DFT results

r2SCAN+rVV10 gives a Cl atom (bonded to W, and to 3 Mo of the surface; one of 2 alike) of intact adsorbed WCl5 on clean Mo(110) (at a coverage of 0.89/nm²) (remark: at best metastable, as a reacted form is lower) a Cl–W bond length of 2.54 angstrom, a shortest Cl–Mo bond length to the surface of 2.52 angstrom, a longest Cl–Mo(surf) bond length of 2.86 angstrom and a vertical offset Δz from the highest non-H atom of the pre-adsorption surface of 2.1 angstrom. r2SCAN+rVV10 predicts that a Cl atom (in Cl4W; bonded to W, and to Ti of the surface; one of 4 alike) of the adsorbed product of the step WCl5 → WCl4* + Cl* on bare, unpassivated (100) TiN (at a coverage of 0.86/nm²) (remark: may be in another magnetic state; the product may have lower forms) has a Cl–W bond length of 2.42 angstrom, a r(Cl_ads–Ti_surf) of 2.48 angstrom and a vertical offset Δz from the highest non-H atom of the pre-adsorption surface of 2.5 angstrom.